Simulation summary

| compound | symmetry | system | theory | remark | result |
|---|---|---|---|---|---|
| Ca3Pd2 | R-3, No. 148 | geometry optimized at the r²SCAN level | r2SCAN + SOC + Boltzmann transport with a constant mean free path | not checked against measurements | transverse orbital magnetoresistance Δρ/ρ (averaged over three axes, with field times mean free path at 100 T nm) 3.5 %; transverse orbital magnetoresistance Δρ/ρ (averaged over three axes, with field times mean free path at 1000 T nm) 91 %; longitudinal orbital magnetoresistance Δρ/ρ (averaged over three axes, with field times mean free path at 100 T nm) 2.0 %; longitudinal orbital magnetoresistance Δρ/ρ (averaged over three axes, with field times mean free path at 1000 T nm) 44 % |
| α-cristobalite SiO2(101) surface with 4.9 single silanol groups per nm² | - | O atom (in C4H10AlO4; bonded to 2 O) of the adsorbed product of the step O-AlMe(OiPr)* + O3 → O-AlMe(OCMe2-OOOH)* (earlier: AlMe2(OiPr) monomer binds at O-H and loses Me as CH4), at a coverage of 0.61/nm² | r2SCAN ΔSCF on r2SCAN+rVV10 geometries | not checked against measurements; the product may have lower forms; less sure, as electrons probably drifted into a level that the hole pulls down | core-level O 1s binding-energy shift (relative to O bonded to 2 O in gaseous O3) -7.01 eV; final-state (screening) part of the O 1s shift (relative to O bonded to 2 O in gaseous O3) -2.06 eV |
| [1-210]-tilt (10-13) symmetric grain boundary in hexagonal close-packed hafnium | - | - | DFT (r2SCAN) | not checked against measurements | work of separation to the crystal's plain, relaxed faces 3.75 J/m²; work of cleaving the perfect crystal on the boundary's planes 4.17 J/m² |
| gas-phase EI fragmentation pathway CoOF + e⁻ → CoO + F⁺ + 2e⁻ | - | - | PBE0-D3(BJ)//ωB97X-D3(BJ) | not checked against measurements | thermochemical threshold energy at 0 K 22.45 eV |
| Lu_Al at the 180° (11-20) domain wall in wurtzite AlN | - | armchair IDB, q = 0, 1 defect per 107 Å² of wall, rigid planar wall motion | HSE06 on r2SCAN+rVV10 geometries | not checked against measurements | barrier for the wall to step through the defect (easier direction) 1.844 eV; barrier for the wall to step through the defect (harder direction) 1.844 eV; highest overall climb for the wall to pass the defect (easier direction) 2.109 eV; highest overall climb for the wall to pass the defect (harder direction) 2.109 eV; barrier for the same area of wall without the defect 2.017 eV |
| 4H-SiC | - | Y_{Si}, 4H structure, k site of the Si sublattice, defect charge -1 | r2SCAN + T-matrix | not checked against measurements; the defect's scattering is probably a little low; a weak resonance can come from the cell's size | resonant phonon-scattering frequency 3.9 THz |
| corundum (Al2O3) | - | Cu_{Al}, charge +1, spin 1/2, about C1 symmetry, nucleus: O with 3 Al at 1.87 to 1.99 Å and 1 Cu at 1.92 Å, 1.92 Å from the atom with the most spin | hybrid DFT (HSE06) | - | isotropic ¹⁷O hyperfine coupling a -34.0 MHz; axial ¹⁷O hyperfine coupling b (A∥ = a + 2b) -18.9 MHz; quadrupole coupling eQVzz/h of ¹⁷O -6.45 MHz; field-gradient asymmetry η 0.52; net spin on the atom (in its Voronoi cell) 0.106 electrons; net s spin on the atom (in its PAW sphere) 0.005 electrons |
| a free-standing (100) film of 6 cation layers cut from non-polar orthorhombic (Pbcn) ZrO2 | - | indexed on a 5.0 × 5.6 × 5.2 Å cell, at +3% biaxial strain, bare | r2SCAN+rVV10 | not checked against measurements; the Pbcn crystal isn't quite a minimum; the k-mesh can miss a band edge | ionisation energy (mean of both faces) 7.68 eV; electron affinity (mean of both faces) 3.12 eV; calculated band gap (counting any surface states) 4.56 eV |